Simulation summary

Calculations on bis(ethylcyclopentadienyl)ruthenium adsorbed on a full inhibitor layer of 1,3-dimethylimidazol-2-ylidene (bound by IMe + H* → C5H9N2*; 0.7 per nm²) on a-SiO2 with an OH site density of 4.1 sites/nm² (simulation cell cross-section 1.45 nm²) with optB88-vdW//r2SCAN+rVV10 (remark: not checked against measurements; one patch of a glass that a learned potential made; the slab has a lower form) yield an E_ads of the molecule (negative = bound) of -1.20 eV. With r2SCAN+rVV10, we obtain for (benzene)(1,3-cyclohexadiene)ruthenium adsorbed on a full inhibitor layer of acetylacetone (enol) (bound by Hacac → C5H7O2* + ½ H2; 2.5 per nm²) on clean Ru(0001) (simulation cell cross-section 1.57 nm²) (remark: not checked against measurements) an E_ads of the molecule (negative = bound) of -0.88 eV. Calculations on methoxo(methyl)bis(methylcyclopentadienyl)hafnium adsorbed on a full inhibitor layer of butylphosphonic acid (bound by BuPO3H2 + OH* → PC4H10O3* + H2O; 3.3 per nm²) on a-HfO2 with an OH site density of 6.7 sites/nm² (simulation cell cross-section 1.19 nm²) with rev-vdW-DF2//r2SCAN+rVV10 (remark: not checked against measurements; one patch of a glass that a learned potential made) yield an E_ads of the molecule (negative = bound) of -0.81 eV. With r2SCAN+rVV10, we obtain for Mo(C6H6)2 adsorbed on a full inhibitor layer of acetic acid (bound by AcOH → C2H3O2* + ½ H2; 5.6 per nm²), less one molecule per cell, on bare TiN(100) (1.78 nm² cell) (remark: not checked against measurements; a structure isn't fully relaxed) an E_ads of the molecule (negative = bound) of -1.08 eV. Calculations on Mo(CO)6 adsorbed on amorphous Si3N4 with 4.3 NH2 and 4.3 NH per nm² (1.16 nm² cell) with r2SCAN+rVV10 (remark: not checked against measurements; one patch of a glass that a learned potential made; the slab has a lower form) yield an E_ads of the molecule (negative = bound) of -0.55 eV. With optB88-vdW//r2SCAN+rVV10, we obtain for (diisopropylamino)silane adsorbed on a full inhibitor layer of butanethiol (bound by BuSH → C4H9* + S* + ½ H2; 2.7 per nm²) on clean W(110) (simulation cell cross-section 1.48 nm²) (remark: not checked against measurements; the inhibitors move aside, over an unknown barrier) an E_ads of the molecule (negative = bound) of -1.44 eV. Calculations on trimethylaluminium adsorbed on a full inhibitor layer of butanethiol (bound by BuSH → C4H9S* + ½ H2; 6.1 per nm²), less one molecule per cell, on clean Cu(111) (simulation cell cross-section 1.48 nm²) with r2SCAN+rVV10 (remark: not checked against measurements) yield an E_ads of the molecule (negative = bound) of -0.55 eV. With r2SCAN+rVV10, we obtain for HfCl4 adsorbed on a full inhibitor layer of ethanol (bound by EtOH + OH* → C2H5O* + H2O; 4.7 per nm²), less one molecule per cell, on a-Ta2O5 with an OH site density of 4.7 sites/nm² (simulation cell cross-section 1.27 nm²) (remark: not checked against measurements; one patch of a glass that a learned potential made; the slab has a lower form) an E_ads of the molecule (negative = bound) of -1.37 eV. Calculations on Mo(CO)6 adsorbed on a full inhibitor layer of 1,3-dimethylimidazol-2-ylidene (bound by IMe → C5H7N2* + ½ H2; 2.6 per nm²), less one molecule per cell, on clean Mo(110) (simulation cell cross-section 1.54 nm²) with optB88-vdW//r2SCAN+rVV10 (remark: not checked against measurements) yield an E_ads of the molecule (negative = bound) of -0.73 eV. With optB88-vdW//r2SCAN+rVV10, we obtain for MoCl5 adsorbed on a full inhibitor layer of ethanol (bound by EtOH → C2H5O* + ½ H2; 4.2 per nm²), less one molecule per cell, on clean Pt(111) (simulation cell cross-section 1.67 nm²) (remark: not checked against measurements) an E_ads of the molecule (negative = bound) of -1.46 eV. With r2SCAN+rVV10, we obtain for TiBr4 adsorbed on Si(100)-(2×1), with one H on each dimer atom (1.18 nm² cell) (remark: not checked against measurements) an E_ads of the molecule (negative = bound) of -0.38 eV. Calculations on MoCl5 adsorbed on a full inhibitor layer of phenol (bound by phenol + OH* → C6H5O* + H2O; 3.6 per nm²) on a-Al2O3 with an OH site density of 7.2 sites/nm² (simulation cell cross-section 1.11 nm²) with r2SCAN+rVV10 (remark: not checked against measurements; one patch of a glass that a learned potential made; the slab has a lower form) yield an E_ads of the molecule (negative = bound) of -0.69 eV.